Computed values

With hybrid DFT (HSE06), we obtain for a substitutional S dopant in diamond (C) (charge -1, spin 1/2, about C2v symmetry, nucleus: C with 4 C at 1.52 to 1.55 Å, 2.54 Å from the atom with the most spin, mean of 2 alike) (remark: probably depends on the cell's size) a principal ¹³C hyperfine value (smallest in size) of 24.4 MHz, a principal ¹³C hyperfine value (middle in size) of 24.9 MHz, a principal ¹³C hyperfine value (largest in size) of 26.6 MHz and a core-polarization part of the isotropic ¹³C hyperfine coupling of 1.22 MHz.
With PBEsol (partly with r2SCAN force constants) + T-matrix, we obtain for Ag on C's site in 4H-SiC (P63mc) (4H polytype, hexagonal (h) C site, charge +3) (remark: not checked against measurements; the defect's scattering is probably a little low; a charged defect's resonance can depend on the cell's size; from a small supercell, whose images affect the defect strongly) a lowest resonant phonon-scattering frequency (sharp or broad, from the scattering phase shifts) of 1.7 THz.
With r2SCAN on HSE06 geometries, we obtain for a defect pair of Si-site Zr and Si-site Zr in quartz (SiO$_{2}$) (P3$_{2}$21, No. 154) (charge +1, spin 1/2, about C1 symmetry, nucleus: Si with 4 O at 1.60 to 1.62 Å, 3.26 Å from the atom with the most spin) a net spin on the atom (in its Voronoi cell) of 0.000 electrons.
Calculations on an O atom (in C4H10AlO; bonded to C and Al, and to La of the surface; accepting 2 H bonds from O) of the adsorbed product of the step O-H* + AlMe2(OiPr) → O-AlMe(OiPr)* + CH4 on hydroxylated h-La$_{2}$O$_{3}$(0001) with 10.0 OH nm⁻² (at a coverage of 0.83/nm²) with r2SCAN ΔSCF on r2SCAN+rVV10 geometries (remark: not checked against measurements; one of several forms of this termination; the surface is metastable, as it has a lower form; the product may have lower forms; a little less sure, as it converged slowly) yield a core-level O 1s binding-energy shift (relative to O bonded to C and Al in gaseous AlMe2(OiPr)) of -1.77 eV and a final-state (screening) part of the O 1s shift (relative to O bonded to C and Al in gaseous AlMe2(OiPr)) of -1.15 eV.
Calculations on the etch step (*Ge)2(*GeF)GeF + F(g) → (*Ge)(*GeF)GeF2 + *Ge• (F• breaking the Ge-Ge back bond) on (2×1) Ge(100) with F on every dimer atom, one each (A = 1.28 nm² per surface cell) with RPBE//r2SCAN+rVV10 (remark: not checked against measurements; a structure isn't fully relaxed; its electronic state is in doubt) yield a reaction energy (from the separated reactants to the product) of -2.93 eV.
Calculations on the reaction Al(acac)(CH3)2* → Al(acac)(CH3)* + CH3* on Ru(10-11) (acac: acetylacetonate) with RPBE//rev-vdW-DF2 yield an activation barrier from the adsorbed reactant of 0.11 eV and an energy of the transition state relative to the gas-phase reactant of -0.30 eV.
Calculations on an O atom (neighbours Ga at 1.85 Å (which has 5 O), Ga at 1.87 Å (4 O), Ga at 1.95 Å (5 O); 2.57 Å from the defect) at an O vacancy holding one H (charge -1; as H on metal; the missing O was bonded to 3 Ga; nearest metals Ga at 1.7 Å, Ga at 1.7 Å, Ga at 2.0 Å, Ga at 3.3 Å and Ga at 3.3 Å) in amorphous Ga2O3 with HSE06 ΔSCF on r2SCAN geometries (remark: not checked against measurements; a learned potential made the glass; metals trap two of the electrons; without the cell's charged background, about 0.2 eV higher per unit of positive charge) yield a core-level O 1s binding-energy shift (relative to its element's mean in the defect-free film) of -0.13 eV.
Calculations on an isolated slab with 8 metal-atom layers built from bulk ferroelectric Pca21 HfO$_{2}$ in the (101) orientation (polarized along c, with F⁻ adsorbates on the positive surface and fluorine substituted for oxygen on the negative, each at a coverage of 2 per 36 Å²) with one-shot HSE06 on r2SCAN+rVV10 orbitals and geometries (remark: not checked against measurements; includes the effect of the field from its faces' net charge; the bare film is only metastable; it may have no barrier to the lower form; only metastable) yield an energy change from the bare film (per pair of charges put on the faces, taking up HF and giving off H2O, negative if favorable) of -2.661 eV.
With RPBE//rev-vdW-DF2, we obtain for CH$_{3}$CH(CH$_{3}$)CH$_{3}$* → CH$_{3}$CH(CH$_{2}$)CH$_{3}$* + H* on θ-CuAl$_{2}$(101) (Al/Cu-terminated) (remark: not checked against measurements) a reaction energy (each species adsorbed separately) of 0.38 eV.
Calculations on a defect pair of Mg-site B and Mg-site Ti in periclase (MgO) (charge 0, spin 3/2, about C1 symmetry, nucleus: B with 3 O at 1.51 to 1.54 Å and 3 Mg at 2.51 to 2.54 Å, part of the defect, 3.03 Å from the atom with the most spin) with hybrid DFT (HSE06) (remark: a state with opposed spins is lower; the ground state is unsure) yield a quadrupole coupling eQVzz/h of ¹¹B of -1.47 MHz, a field-gradient asymmetry η of 0.14, a net spin on the atom (in its Voronoi cell) of 0.667 electrons, a net s spin on the atom (in its PAW sphere) of 0.132 electrons and a net p spin on the atom (in its PAW sphere) of 0.277 electrons.
Calculations on Mg-site Ag in cubic ordered Mg$_{0.75}$Cd$_{0.25}$Te (P$\bar{4}$3m, No. 215) (alloy with ordered site occupancies) with DD-RSH-CAM (remark: this method missed its lab check on levels) yield a zero phonon line (electron capture at charge 0) of 2.63 eV, a relaxation energy (electron capture at charge 0) of 0.24 eV, a mean phonon energy (electron capture at charge 0) of 21 meV, a lower bound on the Huang Rhys factor (electron capture at charge 0) of 11.3, a classical barrier to nonradiative capture (electron capture at charge 0) of 5.96 eV and an emission peak if radiative (electron capture at charge 0) of 2.39 eV.
With hybrid DFT (HSE06), we obtain for a defect pair of Si-site Al and Hf-site Ti in zircon-type HfSiO$_{4}$ (charge 0, spin 1/2, about Cs symmetry, nucleus: Hf with 8 O at 2.10 to 2.41 Å, 2.41 Å from the atom with the most spin) (remark: the isotropic part lacks core polarization) an isotropic ¹⁷⁷Hf hyperfine coupling a of -8.41 MHz and an axial ¹⁷⁷Hf hyperfine coupling b (A∥ = a + 2b) of -0.45 MHz.
With CCSD(T)//ωB97X-D3(BJ), we obtain for the gas-phase dissociation SiMe3(NEtMe) → SiMe2(NEtMe) + CH3 (remark: not checked against measurements) a bond dissociation energy at 0 K of 3.85 eV.
With HISS + one-dimensional multiphonon theory with HSE06 coupling, we obtain for N-site P in w-AlN (N↑ − N↓ equivalent to 0 μB at q = +2 and 1 μB at q = +1, higher-lying local minimum at q = +2) (remark: a lower electronic state was found; one vibration describes it poorly; other routes probably dominate; such values missed their lab check badly, and real capture can be far faster) a direct multiphonon capture cross-section at 300 K (electron capture at charge +2) of 1.5e-24 cm².
With harmonic transition-state theory on RPBE//rev-vdW-DF2, we obtain for the surface reaction Si$_{2}$H$_{6}$* → SiH$_{3}$SiH$_{2}$* + H* on NiSi (111), Ni/Si-terminated, carrying 1.9 EtCp per nm² beforehand (lateral cell area: 1.54 nm²) (remark: any barrier to entering the layer is left out) a log10 of the reaction probability per collision from the gas (300 °C, if the layer doesn't block it) of -8.6.
With DFT (PBEsol), we obtain for Hf diffusion along the Σ5(210)[001] STGB in fcc Cu (remark: the same calculation in r2SCAN missed its lab check) a migration barrier of the pair of substitutional Hf and a vacancy on Cu sites (along [001]) of 1.76 eV, a migration barrier of the pair of substitutional Hf and a vacancy on Cu sites (along [1-20]) of 2.14 eV, a migration barrier of the Hf interstitial or interstitialcy (along [001]) of 1.64 eV and a migration barrier of the Hf interstitial or interstitialcy (along [1-20]) of 1.64 eV.
Calculations on N on O's site in monoclinic ZrO2 (P21/c) (on the O site with 3 Zr neighbours at a mean 2.09 Å, net spin 1 μB at charge +2 and 0 μB at charge +1, in a metastable form at charge +1) with HISS (remark: it has rearranged away from the named sites; one charge is never the lowest (negative U); such values missed their lab check) yield a relaxation energy (charge +2, from the geometry of charge +1) of 1.85 eV, a Huang Rhys factor (charge +2, from the geometry of charge +1) of 60, an effective phonon energy (charge +2, along the +2/+1 configuration coordinate) of 28 meV, a relaxation energy (charge +1, from the geometry of charge +2) of 1.34 eV, a Huang Rhys factor (charge +1, from the geometry of charge +2) of 38 and an effective phonon energy (charge +1, along the +2/+1 configuration coordinate) of 30 meV.
With RPBE//rev-vdW-DF2, we obtain for MoO$_{2}$Cl$_{2}$* + Al* → MoO$_{2}$Cl* + AlCl* on Mo(321) predosed to 5.4 Al per nm² (lateral cell area: 1.11 nm²) (remark: it may split as it lands) an activation barrier from the separately adsorbed reactants of 0.37 eV.
With harmonic transition-state theory on RPBE//rev-vdW-DF2, we obtain for cleavage of SiH$_{3}$Cl* into SiH$_{2}$Cl* and H* on CsCl-structured RuSi(110) with Ru/Si termination and 13.4 preadsorbed O per nm² (lateral cell area: 0.97 nm²) (remark: the surface itself rearranges; the layer rearranges into a lower form than its reference; it may split as it lands; the layer has a lower arrangement that the search missed; counts from the reactant's rearranged layer; may include a further rebuilding of the surface; may be too fast, as any rise to the separated fragments isn't counted; the reactant is unbound in this method, so this means little) a log10 of the forward rate constant in s⁻¹ (200 °C) of -12.2, a log10 of the forward rate constant in s⁻¹ (300 °C) of -8.1 and a log10 of the forward rate constant in s⁻¹ (400 °C) of -5.3.
Calculations on acac loss from adsorbed Ir(CH$_{2}$CH)(acac), giving Ir(CH$_{2}$CH)* + acac*, on Ir(100) (acac: acetylacetonate) with harmonic transition-state theory on optB88-vdW//rev-vdW-DF2 (remark: the same calculation in rev-vdW-DF2 missed its lab check on barriers) yield a log10 of the forward rate constant in s⁻¹ (200 °C) of 5.5, a log10 of the forward rate constant in s⁻¹ (300 °C) of 7.0, a log10 of the forward rate constant in s⁻¹ (400 °C) of 8.1 and a log10 of the backward rate constant in s⁻¹ (300 °C, per site at unit coverages) of 7.0.
With PBEsol + Landauer transport, we obtain for the bcc-W Σ11[1$\bar{1}$0](113) STGB with B impurities (at interstitial sites, 1.0 atoms nm⁻² of solute) (remark: the same calculation in r2SCAN missed its lab check on pure metals' clean boundaries; may not be converged) a specific resistance added to the clean boundary's of -0.010 fΩ m², a specific resistance of 1.23 fΩ m², a mean electron reflection probability of 53.7 % and a Landauer conductance per area of 0.4371 ×10¹⁵ S/m².
With r2SCAN+rVV10, we obtain for polar orthorhombic (Pca21) Hf0.5Zr0.5O2 with Y on 6.25% of the cation sites and Ta on 6.25% of the cation sites ((001) film at 0% biaxial strain, one quasi-random Hf14Zr14Y2Ta2O64 cell, lowest unconstrained path found for polarization reversal in 32 formula units) (remark: not checked against measurements) a switching barrier of 36.8 meV per formula unit.
With optB86b-vdW on r2SCAN geometries, we obtain for Be diffusion by exchange with a vacancy in cubic ZrN (Fm$\bar{3}$m, No. 225) (N-site species + V_N pair, chemical-potential range cut off by elemental precipitation or spontaneous vacancies, stability against other compounds not imposed) (remark: the same calculation in r2SCAN missed its lab check; diffusion in real samples may be far faster) an activation energy of diffusion with equilibrium vacancies (Zr-rich) of 3.05 eV and an activation energy of diffusion with equilibrium vacancies (N-rich) of 5.87 eV.
Calculations on the reaction Si$_{3}$H$_{8}$* → SiH$_{3}$SiHSiH$_{3}$* + H* on Si-terminated NiSi$_{2}$(111) precovered with 5.2 CH$_{2}$CHCH$_{2}$ per nm² (lateral cell area: 1.15 nm²) with harmonic transition-state theory on r2SCAN+rVV10//rev-vdW-DF2 (remark: the same calculation in rev-vdW-DF2 missed its lab check on clean surfaces' barriers; the surface itself rearranges; the layer has a lower arrangement that the search missed; the layer rearranges into a lower form than its reference; the search may have missed a lower arrangement of the layer; the barrier may be too low, as DFT didn't follow the whole path) yield a log10 of the forward rate constant in s⁻¹ (200 °C) of -1.7, a log10 of the forward rate constant in s⁻¹ (300 °C) of 0.6, a log10 of the forward rate constant in s⁻¹ (400 °C) of 2.2 and a log10 of the backward rate constant in s⁻¹ (300 °C, per site at unit coverages) of 3.8.
Calculations on interstitial H (charge 0; spin moment 1 μB; 1.8 Å into the amorphous SiO2 from the interface; nearest its centre are H at 0.0 Å, Si at 1.5 Å and O at 2.5 Å) in a stack of SiO2 on Si0.5Ge0.5(001) strained to Si with PBEsol on HSE06 geometries (remark: atoms' shifts narrowly missed their lab check; one small model of the interface; the alloy is an ordered stand-in) yield an initial-state Si 2p binding-energy shift caused by the defect (one atom 1.5 Å from the defect's centre) of -0.50 eV, an initial-state O 1s binding-energy shift caused by the defect (one atom 2.5 Å from the defect's centre, the lower in value of 2 sorts there) of -0.22 eV, an initial-state O 1s binding-energy shift caused by the defect (mean over 3 atoms 2.5 Å from the defect's centre, the higher in value of 2 sorts there) of 0.00 eV, an initial-state Si 2p binding-energy shift caused by the defect (one atom 2.6 Å from the defect's centre) of 0.09 eV, an initial-state Ge 2p binding-energy shift caused by the defect (one atom 2.7 Å from the defect's centre) of -0.17 eV and an initial-state O 1s binding-energy shift caused by the defect (one atom 2.7 Å from the defect's centre) of 0.20 eV.
Calculations on the reaction N-SiH2Cl* + H → N-SiH2* + HCl (ligand's removal by a hydrogen atom; following N-H* + SiH2Cl2 → N-SiH2Cl* + HCl; the grafted Si is bonded to one NH of the surface) on β-Si3N4(0001) with 6.0 NH2 and 6.0 NH per nm² (1.50 nm² cell) with ωB97M-V//r2SCAN+rVV10 (remark: not checked against measurements; a lower path may exist) yield an activation barrier (from the adsorbed state) of 0.91 eV, a transition-state energy (relative to the separated reactants) of 0.92 eV, a reverse barrier (from the adsorbed products) of 0.53 eV and an overall barrier (largest rise from any state to a later one, desorption included) of 0.92 eV.
Calculations on the reaction Ti(HN(CH3)2)CpN* → TiCpN* + HN(CH3)2* on N/Ti-terminated TiN(100) with RPBE//rev-vdW-DF2 (remark: this method puts whole depositions too far uphill) yield a reaction energy (each species adsorbed separately) of -0.09 eV.
With r2SCAN-D4//ωB97X-D3(BJ), we obtain for the gas-phase dissociation AsMe2(NEtMe) → AsMe(NEtMe) + CH3 (remark: not checked against measurements) a bond dissociation energy at 0 K of 2.34 eV.
With r2SCAN + one-dimensional multiphonon theory with HSE06 coupling, we obtain for O-site Cl in cuprite Cu$_{2}$O (N↑ − N↓ equivalent to 1 μB at q = 0 and 0 μB at q = -1, higher-lying local minimum at q = 0) (remark: it has rearranged away from the named sites; one charge is never the lowest (negative U); from an extrapolated curve; other routes probably dominate; such values missed their lab check badly, and real capture can be far faster) a direct multiphonon capture cross-section at 300 K (hole capture at charge -1) of 7.1e-15 cm².
Calculations on F on O's site in amorphous In-Ga-Zn oxide (In:Ga:Zn = 2:1:2) (at an O site originally bonded to Zn at 1.97 Å, In at 2.04 Å, In at 2.09 Å) with hybrid DFT (HSE06) (remark: a learned potential made the glass; not checked against measurements; one site in one model) yield a Fermi level, counted upwards from the conduction band minimum, at which the ion takes two electrons and parts into a neutral O vacancy and a distant ion (charge +1) of 0.92 eV.
With PBEsol on rescaled r2SCAN geometries, we obtain for an isolated 1.09 nm thick (112) slab of tetragonal NbP (I4$_{1}$md, No. 109) (10 atomic layers thick, different top and bottom surfaces, ordered adsorption of Cl (3.4 atoms/nm²) on the Nb-terminated top only, conduction along [11$\bar{1}$] at 300 K) (remark: not checked against measurements; functionals differ widely on its moments) a ballistic conductance per width of 2.74 G₀/nm, a ballistic conductance per cross-sectional area of 0.195 ×10¹⁵ S/m², a ratio to the bulk's ballistic conductance per area of 5.08, a ratio to the bulk's conductivity (at the same constant relaxation time) of 3.00 and a ratio to the clean film's ballistic conductance (along the same crystal direction) of 1.15.
With ωB97X-D3(BJ), we obtain for the reactant complex of the gas-phase oxidative addition Rh(CH2CHCH2)(CO) + SiH2Cl2 → Rh(CH2CHCH2)(SiH2Cl)Cl(CO) (singlet) an entropy at 298 K and 1 bar relative to the separated reactants of -173.3 J/(mol K), a Rh-H distance (additional bond between the two reactants) of 1.59 Å, a Rh-H Mayer bond order (additional bond between the two reactants) of 0.61 and a total Hirshfeld charge on the first reactant's atoms of 0.17 e.